Calculated properties

When SiCl2N(CH3)2 adsorbed on Si/Ti-terminated Ti5Si3(0001) is calculated with optB88-vdW//rev-vdW-DF2 (remark: the same calculation in rev-vdW-DF2 missed its lab check; the program warned about an electronic state), the formation energy (against CH4(g), NH3(g), SiH4(g), HCl(g) and H2(g)) is -3.42 eV.

We ran r2SCAN+rVV10 on a C atom (bonded to 3 H and C; one of 2 alike) of intact adsorbed AlMe2(OiPr) on OH-terminated m-ZrO2(-111) (4.5 bridging OH nm⁻²) (adsorption density 0.75 nm⁻²) (remark: a bond of the surface opens) and found that its bond length C-H is 1.09 Å, its bond length C-C is 1.52 Å and its height above the adsorbate-free surface's top heavy atom is 2.4 Å.

We ran DD-r2SCAN on substitutional Ni on the La site in A-La2O3 (M_tot = 6 μ_B at q = +3, M_tot = 5 μ_B at q = +2) (remark: the same atoms are lower as another defect; the spin is unsure; such values missed their lab check) and found that its relaxation energy (charge +3, from the geometry of charge +2) is 1.02 eV, its Huang Rhys factor (charge +3, from the geometry of charge +2) is 36, its effective phonon energy (charge +3, along the +3/+2 configuration coordinate) is 23 meV, its relaxation energy (charge +2, from the geometry of charge +3) is 1.15 eV, its Huang Rhys factor (charge +2, from the geometry of charge +3) is 38 and its effective phonon energy (charge +2, along the +3/+2 configuration coordinate) is 25 meV.

When a Hf–Zn defect pair (Hf_In–Zn_In) in bixbyite In2O3 (charge +1, spin 1/2, on the In site with 6 O at a mean 2.19 Å and the In site with 6 O at a mean 2.19 Å, about C1 symmetry, nucleus: In with 6 O at 2.12 to 2.43 Å, 2.43 Å from the atom with the most spin) is calculated with DD-PBE0 on HSE06 geometries (remark: a lower, rearranged state exists; the isotropic part lacks core polarization), the isotropic ¹¹⁵In hyperfine coupling a is -177 MHz and the axial ¹¹⁵In hyperfine coupling b (A∥ = a + 2b) is 1.90 MHz.

When the band of the wag of NH2 bonded to Al (the lower in wavenumber of 2 such; 2 modes per cell) at the reacting site before the step N-H* + N-Hf(NH2)3* → (N)2Hf(NH2)2* + NH3 (earlier: HfCl4 binds at N-H and loses Cl as HCl, then NH3 replaces the grafted group's Cl with NH2, releasing HCl (three times)) on saturated AlN(10-10) with one Al–NH2 bond per topmost Al and one N–H bond per topmost N (computational cell 0.9 nm² in area) is calculated with GGA-PBEsol (remark: not checked against measurements; another conformer than in r2SCAN+rVV10; rough, from few k-points), the infrared intensity (per cell, summed over both in-plane directions) is 360 km/mol.

We ran RPBE on a regular Si-O bond near the interface of SiO2 on the polar faces of Al0.25Ga0.75N (1.6 Å into the amorphous SiO2 from interface 1, the metal face, (0001), of Al0.25Ga0.75N against SiO2, total charge 0, reaction: Si-O + HF → Si-F + H-O) (remark: one path at one site in one model; may include a change elsewhere in the stack; not checked against measurements) and found that its forward barrier is 1.69 eV, its reverse barrier is 2.71 eV and its reaction energy (final less initial state) is -1.02 eV.

When the ligand transfer F* + Al(C2H5)3 → C2H5* + AlF(C2H5)2, which hands C2H5 to a top Al atom (originally bonded to 4 F and 2 O) on amorphous-phase AlOF (periodic surface cell, 1.39 nm² in area) is calculated with ωB97M-V//r2SCAN+rVV10 (remark: r2SCAN+rVV10 missed its lab check on barriers; a higher saddle may lie on the way; a lower path may exist; one site of one small amorphous model; the saddle may be that of another motion; the starting site has a lower form), the activation barrier (from the adsorbed state) is 1.38 eV, the transition-state energy (relative to the separated reactants) is -0.05 eV and the reverse barrier (from the adsorbed products) is 1.39 eV.

We ran HSE on an Al–N defect pair (Al_Ge–N_O) in α-quartz GeO2 (most stable geometry for each charge state) (remark: the supercell may bias an open shell's anisotropy; not checked against measurements) and found that its slope of the formation energy with tensile biaxial strain in the (001) plane (charge 0) is -40 meV/%, its slope of the formation energy with tensile strain under uniaxial stress along [100] (charge 0, minimum over orientations) is -32 meV/% and its slope of the formation energy with tensile strain under uniaxial stress along [100] (charge 0, maximum over orientations) is 9 meV/%.

We ran r2SCAN on HSE06 geometries on a S–Te defect pair (S_Si–Te_Si) in Si-I (charge +1, spin 1/2, about Cs symmetry, nucleus: S with 3 Si at 2.29 to 2.31 Å, part of the defect, 2.31 Å from the atom with the most spin) (remark: probably depends on the cell's size; sensitive to the k-mesh) and found that its quadrupole coupling eQVzz/h of ³³S is 30.1 MHz and its net spin on the atom (in its Voronoi cell) is 0.025 electrons.

We ran rev-vdW-DF2 on SiH3SiH2SiH2_ad on the Si termination of tetragonal MoSi2(112) already bearing I adatoms at an areal density of 5.6 nm⁻² (slab area 1.24 × 10⁻¹⁴ cm² per cell) (remark: the surface itself rearranges; the layer rearranges into a higher form than its reference, and a lower one may exist; the search may have missed a lower arrangement of the layer) and found that its net Bader charge on the adsorbate is 0.07 e, its work function change on adsorption is -0.17 eV and its highest harmonic wavenumber of the adsorbate is 2158 cm-1.

We ran HSE on a S–H defect pair (S_O–H_i) in baddeleyite-type HfO2 (3-fold Hf-coordinated O site, mean distance 2.08 Å, total magnetic moment 1 μB for q = +2 and 0 μB for q = +1) (remark: it has rearranged away from the named sites; one charge is never the lowest (negative U); such barriers missed their lab check, and real ones can be far lower) and found that its Marcus capture barrier (electron capture at charge +2) is 1.87 eV.

When the antimony impurity atom on the (110) facet of Mo (space group No. 229) ((5 4 -1) vicinal without reconstruction, 11.5 Å wide terraces separated by steps running along [1-11], Sb–Sb spacing 8.1 Å parallel to the steps) is calculated with RPBE on rescaled PBEsol geometries (remark: the same calculation in r2SCAN+rVV10 missed its lab check), the binding energy to the step (from its best terrace site to its best step site, positive if it gathers at steps) is 0.49 eV, the change in the step energy per length (on moving the Sb from the terrace to the step) is -59 meV/Å, the log10 of the ratio of its best step site's occupancy to its best terrace site's (dilute Boltzmann estimate at 25 °C) is 8.3, the log10 of the ratio of its best step site's occupancy to its best terrace site's (dilute Boltzmann estimate at 200 °C) is 5.2 and the log10 of the ratio of its best step site's occupancy to its best terrace site's (dilute Boltzmann estimate at 400 °C) is 3.7.

When an O atom (neighbours Zn at 1.90 Å (which has 4 O), Zn at 1.98 Å (4 O), Zn at 1.98 Å (4 O), Zn at 2.03 Å (4 O)) in gallium zinc oxide (amorphous, 1 Ga per 2 Zn) (pristine structure from quench run 4, 1 eV line broadening, absolute energy scale set by the measured peak of ZnO) is calculated with r2SCAN with half a core hole (remark: not checked against measurements; a learned potential made the glass), the peak cross-section of the O K-edge absorption (1st of 2 peaks) is 1.24 Mb and the peak cross-section of the O K-edge absorption (2nd of 2 peaks) is 0.59 Mb.

We ran r2SCAN+rVV10 on Ag_1 on Nb(100) (remark: this method missed its lab check on barriers) and found that its hopping diffusion barrier in the easiest direction is 0.532 eV.

We ran HSE on Ga on Ta's site in ferroelectric LiTaO3 (space group R3c) (with the pure elements as reservoirs) (remark: a hybrid suits this metal reservoir poorly; not checked against measurements) and found that its formation energy with Fermi level at valence band top (charge +2) is 5.27 eV.

We ran ωB97M-V/SMD//B3LYP-D4 on the third intermediate in the aqueous cleavage of the Si-O bond of Si(NH2)(OH)2-OSiH3 (a cluster model of silicon oxynitride) by HO2⁻ (keeping its O-O bond) (3 further explicit waters, etchant at 1 mol/L, associative path; at this point: adduct) and found that its Si-O Wiberg bond order (bond to the leaving group) is 0.52, its intrinsic atomic orbital charge on the central Si is 1.78 e and its intrinsic atomic orbital charge on the leaving O is -1.01 e.

When a single Pt adatom on Ir(110) is calculated with r2SCAN+rVV10 (remark: this method missed its lab check on metal adatoms; the program warned about an electronic state; the slab's magnetism may be an artefact), the adsorption energy from the free atom (negative if bound) is -6.323 eV.

When TiF2 adsorbed on Al-terminated Al3Ti(110) precovered with 10.7 C per nm² (slab area 1.4 × 10⁻¹⁴ cm² per cell) is calculated with rev-vdW-DF2 (remark: the surface itself rearranges; the layer rearranges into a lower form than its reference; an adsorbed state may be short-lived; the layer has a lower arrangement that the search missed; may include a further rebuilding of the surface), the work function change on adsorption is 0.17 eV and the highest harmonic wavenumber of the adsorbate is 465 cm-1.

We ran RPBE on rescaled r2SCAN geometries on a free-standing 2.2 nm thick (110) film of Os2Al3 (space group I4/mmm) (10 atomic layers, 300 K, current along [1-1-1]) (remark: not checked against measurements) and found that its ballistic conductance per width (Fermi level shifted by -0.2 eV) is 11.2 G₀/nm, its ballistic conductance per width (Fermi level shifted by -0.1 eV) is 9.58 G₀/nm, its ballistic conductance per width (Fermi level shifted by +0.1 eV) is 7.56 G₀/nm and its ballistic conductance per width (Fermi level shifted by +0.2 eV) is 6.77 G₀/nm.

When inward diffusion of N at the ferromagnetic Co(0001) surface (θ_N = 4.2 nm⁻² (2 atoms/cell), least-bound atom, IS: lowest subsurface minimum at depth ≤ 2.15 Å, FS: lowest minimum at depth 2.15–4.3 Å, rest of the adlayer still adsorbed) is calculated with r2SCAN+rVV10 + harmonic transition-state theory on rescaled rev-vdW-DF2 geometries and vibrations (remark: not checked against measurements), the log10 of the rate constant in s⁻¹ (200 °C) is -4.1, the log10 of the rate constant in s⁻¹ (300 °C) is -1.1 and the log10 of the rate constant in s⁻¹ (400 °C) is 1.0.

We ran PBE0-D3(BJ)/SMD//B3LYP-D4 on the aq. reaction forming Hf(OH)3(NH2) plus HfF(OH)3 from HF plus Hf(OH)3(NHHf(OH)3) (solutes in molecular (undissociated) form, 1 M in pure water, implicit solvation only) (remark: checked against only a few measurements; the continuum hydrates HF too weakly) and found that its Gibbs energy of reaction at 25 °C is -113.5 kJ/mol.

We ran r²SCAN on an O atom (bonded to 3 In; 3.31 Å from the defect) at an O vacancy (charge 0; the missing O was bonded to 3 In; nearest metals In at 1.6 Å, In at 1.9 Å, In at 2.1 Å, In at 3.6 Å and In at 3.6 Å) in amorphous In-Zn oxide (In:Zn = 5:1) (remark: such values missed their lab check; a learned potential made the glass) and found that its quadrupole coupling C_Q of ¹⁷O is 4.83 MHz and its field-gradient asymmetry η is 0.64.

We ran ωB97X-D3(BJ) on the gas-phase protolysis MnCp2 + CH3CH2OH → Mn(CH3CH2O)Cp + CpH (remark: a ground state's spin is unsure) and found that its Mn-C distance (reacting bond in the first reactant) is 2.39 Å, its Mn-C Mayer bond order (reacting bond in the first reactant) is 1.41 and its Hirshfeld charge on the Mn in the first reactant is 0.37 e.

When the formation of Ta(CH3)2Cl2* and CH3* from Ta(CH3)3Cl2* on the Al-terminated (110) face of Al3Ta precoated with aluminum at 17.2 at./nm² (slab area 1.4 × 10⁻¹⁴ cm² per cell) is calculated with optB88-vdW//rev-vdW-DF2 (remark: the same calculation in rev-vdW-DF2 missed its lab check on clean surfaces' barriers; DFT didn't follow the whole path), the activation barrier from the adsorbed reactant is 0.68 eV and the energy of the transition state relative to the gas-phase reactant is 0.07 eV.

When the carbon-depositing step COH* → OH* + C* on mixed aluminum/ruthenium-terminated RuAl(110) is calculated with harmonic transition-state theory on rev-vdW-DF2 (remark: this method missed its lab check on barriers), the log10 of the forward rate constant in s⁻¹ (200 °C) is 3.9, the log10 of the forward rate constant in s⁻¹ (300 °C) is 5.5, the log10 of the forward rate constant in s⁻¹ (400 °C) is 6.5 and the log10 of the backward rate constant in s⁻¹ (300 °C, per site at unit coverages) is 0.7.

When an As vacancy near the interface of In0.5Al0.5As strained in-plane to the In0.5Ga0.5As(001) lattice (5.1 Å into the In0.5Al0.5As from interface 1, at a site bonded to 2 Al + 2 In, Fermi level at the VBM of In0.5Ga0.5As, against grey As) is calculated with HSE (remark: one site in one model; includes a wider rearrangement of the stack; not checked against measurements), the formation energy (charge -2) is 5.39 eV.

When a La–Mg defect pair (La_Al–Mg_Al) in alpha-Al2O3 (space group No. 167) (charge 0, spin 1/2, about C1 symmetry, nucleus: La with 10 O at 2.14 to 3.01 Å, part of the defect, 4.1 Å from the atom with the most spin) is calculated with HSE (remark: the isotropic part lacks core polarization), the isotropic ¹³⁹La hyperfine coupling a is 62.6 MHz and the axial ¹³⁹La hyperfine coupling b (A∥ = a + 2b) is 54.9 MHz.

When Si2H6* → 2 SiH3* over Ni–Si-terminated NiSi(111) bearing 2.6 PF3 per nm² (slab area 1.16 × 10⁻¹⁴ cm² per cell) is calculated with r2SCAN+rVV10//rev-vdW-DF2 (remark: the same calculation in rev-vdW-DF2 missed its lab check on clean surfaces' barriers; the surface itself rearranges; the layer rearranges into a higher form than its reference, and a lower one may exist), the activation barrier from the adsorbed reactant is 0.63 eV and the reverse activation barrier from the separately adsorbed products is 2.39 eV.

We ran RPBE on r2SCAN geometries on substitutional Na on the Ir site in IrAl (space group No. 221) (remark: not checked against measurements) and found that its solution energy (against bulk Na and bulk Ir) is 2.81 eV.

We ran RPBE on rescaled PBEsol geometries on a free-standing (111) nanofilm (thickness 2.2 nm) of Ni (space group No. 225) (11-layer slab) and found that its density of states at the Fermi level is 1.75 states/(eV atom).

We ran HSE on a Sc–Sc defect pair (Sc_Si–Sc_Si) in 4H-SiC (4H polytype, charge -1, spin 1/2, on the quasi-cubic site of Si and the quasi-cubic site of Si, about C1 symmetry, nucleus: Sc with 4 C at 2.09 to 2.14 Å, part of the defect, 2.09 Å from the atom with the most spin) (remark: not checked against measurements) and found that its quadrupole coupling eQVzz/h of ⁴⁵Sc is -12.8 MHz and its field-gradient asymmetry η is 0.63.

When a near-interface Ge DB (three O back bonds) in nitrided GeO2 on Ge(001) (5.1 Å into the amorphous GeO2 from interface 1, total charge 0, reaction: Ge• + HCl → Ge-Cl + H) is calculated with HSE (remark: one path at one site in one model; not checked against measurements), the reaction energy from separated reactants to separated products is 0.88 eV.